crystal  system  method  remark  result
the gas-phase ion-pair formation e⁻ + IrCp(NCMe) → Ir(NCMe)⁺ + Cp⁻ + e⁻  NCMe: acetonitrile  B2GP-PLYP-D3(BJ)//ωB97X-D3(BJ)  not checked against measurements  thermodynamic threshold (T = 0 K) 10.12 eV
pristine RuAl(110)  ordered monolayer of the alcohol C8H18O (R-OH → RO* + ½ H2, R = octyl), 5.32 molecules per square nanometre, with 2 in the computational cell  optB88-vdW on rev-vdW-DF2 geometries  not checked against measurements; r2SCAN+rVV10's magnetism here may be an artefact  reaction energy per molecule relative to the uncoated surface and gas-phase molecules (negative = favorable) -1.95 eV
clean NiSi(010) surface (indexed in Pnma with b as the shortest axis)  Cl atom (bonded to Ge, and to Ni of the surface; one of 2 alike) of intact adsorbed GeCl4, areal coverage of 0.89 per square nanometer  RPBE ΔSCF on r²SCAN+rVV10 geometries  not checked against measurements; the thin slab distorts; the surface is metastable, as it has a lower form; partly dissociated, with a bond stretched by over 18%; at best metastable, as a reacted form is lower  Cl 2p3/2 BE shift (after adding the work function of the surface without adsorbates, reference: Cl attached to Ge in GeCl₄ vapor) -3.93 eV
gas-phase dissociative ionization e⁻ + Hf(EtCp)(NMe2)3 → Hf(EtCp)(NMe2)2 + NMe2⁺ (rearranged) + 2 e⁻  -  ωB97M-V//ωB97X-D3(BJ)  not checked against measurements  thermodynamic threshold (T = 0 K) 9.66 eV